orthorhombic Fe₂CoCa₂N₃ in Immm
functional: r2SCAN meta-GGA
site magnetic moment (max.): 2.53 μ_B
μ_0M: 0.00 T
magnitude of the spin polarisation P at the Fermi energy: 0.00 %
energy by which FM order is favored over the best competing order: -299 meV per magnetic atom

Sc2RuZn in P4/mmm
functional: r2SCAN+rVV10
modulus of rigidity: 52.1 GPa
elastic modulus: 135 GPa

orthorhombic TiGaO₃ in Pnnm
functional: r2SCAN+U
calculated band-gap energy: 2.15 eV

cubic Sc₄Si in Fm-3m
functional: r2SCAN meta-GGA
site magnetic moment (max.): 1.06 μ_B
μ_0M: 0.33 T
magnitude of the spin polarisation P at the Fermi energy: 32 %

orthorhombic Al₄CuMg in Cmcm
functional: r2SCAN meta-GGA
formation enthalpy: -0.08 eV/atom

FePtInO5 in P1
functional: r2SCAN+U
site magnetic moment (max.): 3.99 μ_B
energy by which FM order is favored over the best competing order: -124 meV per magnetic atom

AcCoO3 in Ibam
functional: r2SCAN+U
formation enthalpy: -2.55 eV/atom

orthorhombic Ir₂Ag₂O₅ in Cmc2₁
functional: r2SCAN meta-GGA
volumetric mass density: 10.43 g/cm³
ΔE vs. competing phases: 58 meV/atom
cohesive energy: 4.42 eV/atom
DOS at E_F: 0.31 per eV per atom

bunsenite (nickel oxide)
functional: HSE06 hybrid DFT
calculated band-gap energy: 4.51 eV
measured: band gap 3.6 eV

tetragonal C₅H₄ in I-42m
functional: r2SCAN+rVV10
total magnetic moment per atom: 0.00 μ_B/atom

hexagonal ZrSc₃N in P6₃/mmc
functional: r2SCAN meta-GGA
formation enthalpy: -0.85 eV/atom

PtGaSi2 in P-1
functional: r2SCAN meta-GGA
volumetric mass density: 7.69 g/cm³
ΔE vs. competing phases: 110 meV/atom
cohesive energy: 4.78 eV/atom
DOS at E_F: 0.25 per eV per atom

orthorhombic Al₅N₆ in Imm2
functional: r2SCAN meta-GGA
remark: without LO-TO splitting
ω_max(Γ): 2269 cm⁻¹

MnRu in Pm-3m
functional: r2SCAN meta-GGA
formation enthalpy: -0.12 eV/atom

tetragonal Hg₄Pd₅Ni in P4/mmm
functional: r2SCAN meta-GGA
volumetric mass density: 13.95 g/cm³
ΔE vs. competing phases: 37 meV/atom
cohesive energy: 2.86 eV/atom
DOS at E_F: 0.37 per eV per atom

trigonal Rh₂Mg₃Sb₄ in P3m1
functional: r2SCAN+rVV10
volumetric mass density: 6.44 g/cm³
ΔE vs. competing phases: 79 meV/atom

LiZr10CoPd10Pb10 in C222
functional: DFT (PBEsol)
bulk modulus K: 121 GPa

monoclinic Mo₆CoTe₆ in C2/m
functional: r2SCAN+rVV10
modulus of rigidity: 16 GPa
elastic modulus: 43 GPa

In9B in P-1
functional: r2SCAN meta-GGA
cell volume per atom: 25.0 Å3/atom

monoclinic Ga₂SiN₃ in P2₁/c
functional: r2SCAN meta-GGA
cell volume per atom: 11.6 Å3/atom

monoclinic Ga₅BaSi₃ in P2₁/m
functional: r2SCAN meta-GGA
volumetric mass density: 4.83 g/cm³
ΔE vs. competing phases: 40 meV/atom
cohesive energy: 3.60 eV/atom
DOS at E_F: 0.09 per eV per atom

monoclinic RuInSrO₅ in P2₁/c
functional: r2SCAN meta-GGA
volumetric mass density: 6.21 g/cm³
ΔE vs. competing phases: 74 meV/atom
cohesive energy: 4.95 eV/atom

monoclinic HfIn₂GeTe₆ in C2
functional: r2SCAN+rVV10
formation enthalpy: -0.35 eV/atom

Rh4O3 in R32, no spin
functional: r2SCAN meta-GGA
formation enthalpy: -0.50 eV/atom